| compound | symmetry | functional | volume per atom [A^3/atom] |
|---|---|---|---|
| Y$_{2}$RuZn$_{4}$ | P4/nmm | DFT-r2SCAN | 18 |